[BEEF-vdW] ordered Zn0.5Cd0.5As4 in P-1 (remark: doubtful: the cell and its end members may not have kept one structure): ΔE_mix vs. P21/c CdAs4 and P21/c ZnAs4 = 3.425 meV/atom